Calculated properties

Calculations on interstitial Hf in diamond cubic Si in Fd-3m (charge +1, spin 3/2, about Td symmetry, nucleus: Si with 4 Si at 2.32 to 2.35 Å, 4.84 Å from the atom with the most spin, mean of 4 alike) with r2SCAN on HSE06 geometries (remark: the isotropic part lacks core polarization) yield a ²⁹Si isotropic hf coupling (Axx + Ayy + Azz)/3 of -8.17 MHz and an anisotropic HF interaction constant b for ²⁹Si (defined by A∥ = a + 2b) of -0.28 MHz.